Simulation summary

| Crystal | Case | Theory | Remark | log10 of the reactive sticking probability at 300 °C, assuming no blocking by the layer |
|---|---|---|---|---|
| reaction Ru(PhEt)(chd)* → Ru(cyclo[CH2CHCHCHCHCH])(PhEt)* + H* on Ru(10-15) precovered with 5.9 CO per nm² | 1.69 nm² cell, PhEt: ethylbenzene, chd: 1,3-cyclohexadiene | harmonic transition-state theory on rev-vdW-DF2 | this method missed its lab check on clean surfaces' barriers; may be too fast, as any rise to the separated fragments isn't counted | 0.0 |